DFT results

According to PBEsol, Al3GaSb2As2 (space group Cmm2) (+1.2% biaxial strain in the (001) plane) has a lattice parameter a of 8.463 Å, a b of 8.465 Å, a lattice parameter c of 5.853 Å, a crystal density of 4.309 g/cm3, an average distance from each atom to its closest neighbor of 2.539 Å and a distance from antimony to the closest atom in its first coordination shell of 2.625 Å. At the SCAN level, triclinic Ga4PAs2Sb (space group P1) (P1 atomic arrangement with 60% mixed pairs) (remark: doubtful: it includes the strain energy of another functional's geometry) shows a relative energy E_rel (reference: Cm ordering) of -0.755 meV per atom.